First-principles data

- cubic V₂NiS₄ (Fd-3m, No. 227): DFT (r2SCAN) wavelength of the reflectance dip 520 nm, dip reflectivity R_dip 31 %
- tetragonal Ga₅ZnMg₄ (P4/mmm, No. 123): DFT (r2SCAN) wavelength of the reflectance dip 500 nm, dip reflectivity R_dip 63 %
- tetragonal TiZr₂HfN (P4/mmm, No. 123): DFT (r2SCAN) wavelength of the reflectance dip 480 nm, dip reflectivity R_dip 45 %
- monoclinic Hf₂SbSe₆ (C2/m, No. 12): r²SCAN+rVV10 wavelength of the reflectance dip 520 nm, dip reflectivity R_dip 28 %
- hexagonal Pb₃NiY₅ (P6₃/mcm, No. 193): DFT (r2SCAN) wavelength of the reflectance dip 580 nm, dip reflectivity R_dip 44 %
- tetragonal Ni₄Co₃W (I4/mmm, No. 139): DFT (r2SCAN) wavelength of the reflectance dip 500 nm, dip reflectivity R_dip 64 %
- ZnScTe (R-3m): r²SCAN+rVV10 wavelength of the reflectance dip 550 nm, dip reflectivity R_dip 33 %
- monoclinic AuPdHf (C2/m, No. 12): DFT (r2SCAN) wavelength of the reflectance dip 680 nm, dip reflectivity R_dip 35 %